{"compound": "RuAgSn₄ intermetallic", "space_group": "Fmmm, no. 69", "system": "neutral Ag antisite on the Sn site (site 1 of 2), calculated in a cell of 24 atoms", "method": "HSE06", "DOS within ~0.4 eV of EF [states/eV per atom]": 0.358}